Calculated properties

[DFT-r2SCAN] Mg₂HfZr₃N₆ (#2): K0 = 233 GPa
[DFT-r2SCAN] Be₂Ge₃O₈ (#31): K0 = 236 GPa
[DFT-r2SCAN] CrPd (#63): K0 = 138 GPa
[DFT-r2SCAN] Cu₃AlS₄ (#121): K0 = 89 GPa